Simulation summary

In3AlGaP5 [C2221] / r2SCAN / hole effective mass (harmonic mean over directions) 0.242 m_0 / formation energy referenced to the I4̄m2 phases of In₃Ga₂P₅ and In₃Al₂P₅ 1.062 meV per atom
InAl₃Ga₂PAs₅ [Cm] / PBEsol / hole effective mass (harmonic mean over directions) 0.166 m_0 / formation energy referenced to the Cm phases of InAl₅PAs₅ and InGa₅PAs₅ 2.861 meV per atom